DFT results

polar orthorhombic (Pca21) Hf<sub>0.5</sub>Zr<sub>0.5</sub>O<sub>2</sub> with La on 18.8% of the cation sites and compensating vacancies on 4.69% of the O sites, stress-free, one quasi-random Hf13Zr13La6O61 cell, single domain, axis 1 the long one and 3 along the polarization as counted from fluorite by r²SCAN+rVV10 (remark: not checked against measurements; the polar phase is strongly distorted) -> elastic constant C44 73 GPa, elastic constant C55 57 GPa, elastic constant C66 81 GPa